Calculated properties

| Formula | Symmetry | Functional | Result |
|---|---|---|---|
| BaReO3 | No. 201 | DFT-r2SCAN | highest magnetic moment on any atom 0.68 μ_B; magnetic polarization J 0.00 T; abs((N_↑ − N_↓)/(N_↑ + N_↓)) at EF 0.0 %; energy of the lowest non-ferromagnetic order relative to the ferromagnetic state -74 meV per magnetic atom |
| HfNi3Be2 | No. 191 | DFT-r2SCAN | ΔHf -0.46 eV/atom |
| Ba4Nb2O9 | Imm2 | DFT-r2SCAN | ΔHf -3.13 eV/atom |
| Tl3Fe2Cl9 | P63mc | r²SCAN+U+rVV10 | cell volume per atom 24.5 Å³ per atom |